Simulation summary

SiH2Br on the Si-terminated (110) surface of Mo3Si; rev-vdW-DF2; d(Si_ads–Mo_surf), shortest 2.50 Å; minimum Si-Si bond length between adsorbate and surface 2.71 Å; d(H_ads–Mo_surf), shortest 1.85 Å; longest Si–H bond in the adsorbed species 1.68 Å; adsorbate Si–Br bond length 2.37 Å
SiH2 adsorbed on Mo(110); rev-vdW-DF2; d(Si_ads–Mo_surf), shortest 2.47 Å; d(H_ads–Mo_surf), shortest 1.84 Å; longest Si–H bond in the adsorbed species 1.71 Å